First-principles data

InGaZnO4 (indium gallium zinc oxide) in P2/m, P_O center, Ga and Zn ordered in rows, charge 0, spin 1/2, on the O site with 2 Ga and 2 Zn at a mean 2.03 Å, about Cs symmetry, nucleus: O with 2 Ga at 1.86 to 1.87 Å and 1 Zn at 2.04 Å, 2.96 Å from the atom with the most spin; HSE (remark: this charge is never the stable one); Np↑ − Np↓ in the atom's PAW sphere 0.031 electrons
bare, unpassivated (001) surface of the C54 polymorph of TiSi2, F atom (in F4Mo; bonded to Mo; one of 2 alike) of reacted MoF6 (split into F4Mo (on Si and Ti) and 2 × F (on Ti)), coverage 0.64 per nm²; PBEsol ΔSCF on r²SCAN+rVV10 geometries (remark: not checked against measurements; the thin slab distorts; the surface is metastable, as it has a lower form; other products may be lower); F 1s binding energy shift relative to F bonded to Mo in gas-phase MoF6 (work function of the adsorbate-free surface added) -5.39 eV
Hf (hafnium metal) in P6_3/mmc, vacancy-mediated migration of Ru, on Hf's site, paired with a vacancy of Hf; PBEsol on r²SCAN geometries (remark: the same calculation in r2SCAN missed its lab check on differences between solutes); Ea for diffusion, equilibrium cv 3.04 eV; diffusion activation energy at constant vacancy concentration 0.69 eV
charge-compensated La/Gd co-doped polar orthorhombic HfO2 (Pca2_1) with La on 3.12% and Gd on 3.12% of cation sites and vacancies on 1.56% of O sites, stress-free, one quasi-random Hf30LaGdO63 cell, uniform polarization reversal through the tetragonal structure; HSE06 on r²SCAN+rVV10 geometries (remark: not checked against measurements; the tetragonal structure is distorted); energy barrier for polarization reversal 58.5 meV per formula unit
H at the Cu(111)/β-Si3N4(0001) coincidence interface, one solute atom per 0.50 nm², matched at 9:1 surface cells, rotated by 0°, Si3N4 strained by -0.3% and -0.3%; r²SCAN (remark: not checked against measurements; an idealized interface, with no sites tried inside the Si3N4; the fracture surfaces are metastable; the conductor would break within itself first; includes a transfer of charge that parted faces wouldn't have); free-surface segregation energy (interstitial, bulk Cu reference, solute on the Si3N4 fracture face, negative = binding) -1.41 eV
clean W(110) surface, reaction HfCp(OMe)3 → Hf(C5H5)(OMe)2* + OMe* (HfCp(OMe)3 = (cyclopentadienyl)trimethoxohafnium) at a full inhibitor layer of acetic acid (bound by AcOH → C2H3O2* + ½ H2; 7.4 per nm²), 1.48 nm² cell, gas at 10 Pa; transition-state theory on rev-vdW-DF2//r²SCAN+rVV10 (remark: not checked against measurements; from a constrained structure, not a true saddle; the final products' energy is unknown; with estimated vibrations); log10 of the net turnover frequency in s⁻¹ at 150 °C, neglecting competing reactions -87.4; log10 of the net turnover frequency in s⁻¹ at 250 °C, neglecting competing reactions -71.9; log10 of the net turnover frequency in s⁻¹ at 350 °C, neglecting competing reactions -61.3
the gas-phase reaction Ru(EtCp)(dmpd) + C6H5OH → Ru(OC6H5)(dmpd) + EtCpH, second reactant: a molecular model of a phenolic hydroxyl; surface modeled: an oxidised carbon mask, or a resist; EtCpH: 1-ethylcyclopentadiene, dmpd: 2,4-dimethylpentadienyl; PBE0-D3(BJ)//ωB97X-D3(BJ) (remark: not checked against measurements; the saddle lies below the separated products); H(TS) − H(separated reactants) at 298 K on the singlet (S = 0) surface 141.0 kJ mol⁻¹
monoclinic Hf0.5Zr0.5O2, space group P21/c, doped with europium (18.8% of cation sites) and containing 4.69% compensating oxygen vacancies, stress-free, one quasi-random Hf13Zr13Eu6O61 cell; r²SCAN (remark: not checked against measurements); mean electronic dielectric constant 4.53
reaction Ru(cyclo[C(CH2)CHCHCHCH])(MeCp)* → Ru(MeCp)* + cyclo[C(CH2)CHCHCHCH]* on Ru(0001); harmonic transition-state theory on rev-vdW-DF2 (remark: this method missed its lab check on barriers); log10(k1/s⁻¹), forward step, T = 200 °C 12.6; log10(k1/s⁻¹), forward step, T = 300 °C 12.7; log10(k1/s⁻¹), forward step, T = 400 °C 12.8; log10 of the reverse reaction rate per site in s⁻¹ at unit coverages and 300 °C 4.4
amorphous indium gallium zinc oxide with an atomic ratio of In:Ga:Zn = 1:3:2, O atom (bonded to 3 In and 1 Zn; 3.20 Å from the defect) at an O vacancy (charge 0; the missing O was bonded to 1 In and 2 Ga; nearest metals Ga at 1.5 Å, Ga at 1.6 Å, In at 2.7 Å, Zn at 3.3 Å and In at 3.5 Å); r²SCAN (remark: not checked against measurements; a learned potential made the glass; with the core hole its sign may differ); O 1s binding energy shift in the initial-state approximation, relative to the O mean in the pristine film -0.04 eV; defect-induced initial-state shift in the O 1s binding energy of the same atom 0.07 eV
anatase TiO2:Ga,P (1 Ga and 1 P at Ti sites, 8-formula-unit cell), lowest arrangement found, stress-free, space group P1, the ideal anatase cell's axes a ≤ b, single domain at 0 K and fixed strain; r²SCAN+rVV10 with PBEsol's Born charges and ε∞ (remark: this method missed its lab check); minimum principal static relative permittivity 15.6; intermediate principal static relative permittivity 34.9; largest principal static dielectric constant 37.2
the gas-phase dissociative electron attachment e⁻ + AlMe → Al⁻ + CH3; ωB97M-V//ωB97X-D3(BJ) (remark: not checked against measurements); thermochemical threshold Eth(0 K) 2.80 eV
the reaction Ni(iPr-amd)2(g) + 2 SiH2I2(g) → NiSi2(s) + 2 CH3CH(CH3)NCCH2(g) + 2 CH3CN(g) + C2H2(g) + 4 H2(g) + 4 HI(g), iPr-amd: N,N'-diisopropylacetamidinate; RPBE//rev-vdW-DF2 (remark: this method missed its lab check, putting depositions too far uphill); ΔE_elec of reaction 8.03 eV; free energy change of the reaction at 200 °C, 1 bar of each gas -0.46 eV; free energy change of the reaction at 300 °C, 1 bar of each gas -1.92 eV; free energy change of the reaction at 400 °C, 1 bar of each gas -3.39 eV
NbP in I41md, slip by [010] on (001), between atomic planes 1.91 Å apart; RPBE on r²SCAN geometries (remark: not checked against measurements); unstable stacking energy, atoms relaxed only perpendicular to the fault plane 2039 mJ/m²
gas-phase reaction ScCl3 + NH3 → ScCl2(NH2) + HCl; PBE0-D3(BJ) (remark: not checked against measurements); ΔH_rxn at 298 K 91.1 kJ mol⁻¹; entropy of reaction, ΔS_rxn (T = 298 K, P = 1 bar) 6 J/(mol K)
α-aluminum(III) oxide, Sb_Al center, charge +1, spin 1/2, about C3 symmetry, nucleus: Al with 6 O at 1.81 to 1.98 Å, 2.93 Å from the atom with the most spin, mean of 3 alike; PBEsol on HSE06 geometries (remark: this charge is never the stable one); ²⁷Al quadrupolar coupling constant -3.50 MHz; integrated spin magnetization in the atom's Voronoi volume -0.001 electrons
undoped tetragonal HfO2 (P42/nmc) with charge-uncompensated vacancies on 4.69% of O sites, stress-free, Hf32O61 cell; HSE06 on r²SCAN+rVV10 geometries (remark: the same calculation in r2SCAN+rVV10 missed its lab check); energy difference from the polar Pca2_1 phase, E − E(Pca2_1) 64.0 meV per formula unit
amorphous Si3N4, surface groups: 4.3 NH2/nm² + 4.3 NH/nm², tricarbonyl(trimethylenemethane)ruthenium adsorbed on a full inhibitor layer of acetic acid (bound by AcOH + NH2* → C2H3O2* + NH3; 4.3 per nm²), 1.16 nm² cell, gas at 10 Pa; transition-state theory on ωB97M-V//r²SCAN+rVV10 (remark: not checked against measurements; one patch of a glass that a learned potential made; the slab has a lower form; with estimated vibrations); common logarithm of the fraction of sites occupied by the intact molecule at equilibrium at 250 °C, disregarding reactions -7.5
a-SiO2 slab carrying 1.4 free OH per nm² of surface, etch step (*O)3Si(OH) + HF(g) + HF(g) → (*O)3SiF + HF(g) + H2O(g) (HF replacing OH, with a second HF as the proton's relay), at the Si that starts bonded to O at 1.62, O at 1.63, O at 1.65 and O at 1.66 Å, whose 1.62 Å bond breaks, 1.45 nm² cell; transition-state theory on r²SCAN+rVV10 (remark: this method missed its lab check on barriers; a higher saddle may lie on the way; one patch of a glass that a learned potential made; one site of one small amorphous model; the surface is metastable, as it has a lower form); log₁₀ of the surface reaction rate constant k (s⁻¹) from the adsorbed state at 25 °C -5.4; log₁₀ of the surface reaction rate constant k (s⁻¹) from the adsorbed state at 250 °C 2.9; log₁₀ of the surface reaction rate constant k (s⁻¹) from the adsorbed state at 600 °C 7.4
Cu2O(100) with 5.6 bridging OH/nm² (model of native copper oxide), reaction O-H* + Mo(NtBu)2(NMe2)2 → O-Mo(NtBu)2(NMe2)* + HNMe2 (Mo(NtBu)2(NMe2)2 = bis(tert-butylimido)bis(dimethylamido)molybdenum), 1.43 nm² cell, gas at 10 Pa; transition-state theory on rev-vdW-DF2//r²SCAN+rVV10 (remark: this method missed its lab check on sticking probabilities); log10 of the net turnover frequency in s⁻¹ at 150 °C, neglecting competing reactions 1.3; log10 of the net turnover frequency in s⁻¹ at 250 °C, neglecting competing reactions -0.1; log10 of the net turnover frequency in s⁻¹ at 350 °C, neglecting competing reactions -1.1; log10 of the net turnover frequency in s⁻¹ at 450 °C, neglecting competing reactions -1.8
ordered In0.75Al0.25As in P-43m, Ni_i center, an ordered alloy; r²SCAN+rVV10; shortest Ni–As bond length, q = +1 2.37 angstrom
a-InGaO (In:Ga = 1:2), In atom (bonded to 6 O; to 5 O without the defect; 3.75 Å from the defect) at interstitial H (charge -1; as H on metal; nearest metals In at 1.8 Å, Ga at 1.9 Å, Ga at 3.2 Å, In at 3.3 Å and Ga at 3.7 Å); r²SCAN (remark: such values missed their lab check, which had only other elements; a learned potential made the glass; usually not the lowest form at this charge); C_Q (e²qQ/h) of ¹¹⁵In 330 MHz; ηQ 0.89
bare (100) face of TiN, C atom (bonded to 2 C and O, and to Ti of the surface) of intact adsorbed hexafluoroacetylacetone (enol), coverage 0.86 per nm²; RPBE ΔSCF on r²SCAN+rVV10 geometries (remark: not checked against measurements; at best metastable, as a reacted form is lower); core-level C 1s binding-energy shift (relative to C bonded to O and 2 C in gaseous Hhfac, 1.31, 1.36 and 1.52 Å from its heavy neighbours, after adding the adsorbate-free surface's work function) -5.51 eV
hexagonal moly disilicide, As_Si center; r²SCAN (remark: may be far off, from a poor partition); Bader charge of the As atom in charge state +1 -0.55 e
antimony incorporated at one Si lattice site 2.5 Å beneath the Si-terminated (112) surface of WSi2 (tetragonal); r²SCAN+rVV10 on rescaled rev-vdW-DF2 geometries (remark: the same calculation in rev-vdW-DF2 missed its lab check on pure metals; metastable, as a structure with a displaced host atom lies lower); substitutional incorporation energy (Sb source: gaseous SbH3 minus 3/2 H2, Si sink: crystalline Si) 1.02 eV; ΔE_seg (this site minus the equivalent site at 4.4 Å depth) 0.29 eV
gaseous n-C3F7OCH3⁺, doublet, in loosely held pieces, cation of: heptafluoropropyl methyl ether; ωB97X-D3(BJ); O Hirshfeld charge -0.01 e; least positive Hirshfeld partial charge among the fluorine atoms -0.07 e; maximum Hirshfeld atomic charge q_max(F) 0.08 e; Hirshfeld spin density on O 0.02; lowest spin population on an individual fluorine atom from Hirshfeld analysis 0.00; maximum Hirshfeld spin population on a single F atom 0.12
interstitial H at the Σ5 (310)[001] symmetric tilt grain boundary in NiAl with the CsCl structure, one solute atom per 0.78 nm²; GGA-PBEsol (remark: not checked against measurements); energy of the solute at its most stable segregation site minus that at an interstitial site in bulk NiAl -0.75 eV
gaseous RhCl2(NH2), name: amidodichlororhodium; ωB97M-V//ωB97X-D3(BJ) (remark: a ground state's spin is unsure); cation relaxation energy (E_relaxed − E_neutral geometry) -0.11 eV; anion energy change on optimisation from the neutral molecule's geometry -1.06 eV
2H-phase MoTe2 (P63/mmc) with 3.12% Nb-for-Mo substitution (dopant concentration 4.1×10²⁰ cm⁻³), bulk layered crystal, periodic array of neutral dopants, at the undoped r2SCAN+rVV10 lattice, no spin-orbit coupling; TASK on r²SCAN+rVV10 geometries (remark: the same calculation in HSE06 missed its lab check; the sampled k-points may miss some valleys); absorption-edge blueshift for the pristine host with as many holes and a uniform compensating background 0.087 eV; conductivity effective mass of the undoped host with an equal hole concentration in jellium 1.11 mₑ; unscreened intraband plasma energy ħω_p of the undoped host cell charged with an equal number of holes in jellium 0.711 eV
Ir(111), with a quarter layer of O in fcc hollows (2×2), surface Ir atom (bonded to 9 Ir, and to O of the adsorbate; 1.2 Å below the adsorbate-free surface's top heavy atom) beside intact adsorbed iPrOH, coverage 0.98 per nm²; RPBE ΔSCF on r²SCAN+rVV10 geometries; binding energy Eb of the iridium 4f7/2 level with respect to the Fermi energy after calibration to one experimental line 60.48 eV; Ir 4f7/2 binding energy shift relative to the substrate peak -0.33 eV
clean NiSi(010) surface (indexed in Pnma with b as the shortest axis), surface Ni atom (bonded to H and 5 Si, and to Ge of the adsorbate; 0.2 Å above the adsorbate-free surface's top heavy atom) beside reacted GeH4 (split into GeH3 (on Ni and Si) and H (on Si)), coverage 0.89 per nm²; r²SCAN on r²SCAN+rVV10 geometries (remark: the thin slab distorts; the surface is metastable, as it has a lower form; other products may be lower); Ni Bader charge (ground state) -0.17 e; Bader charge of Ni with the core hole (hole charge included) 0.13 e
H⁻ production by DEA to gas-phase MoO2H with MoO2 as the neutral fragment; r²SCAN-D4//ωB97X-D3(BJ) (remark: not checked against measurements); thermochemical threshold Eth(0 K) 2.33 eV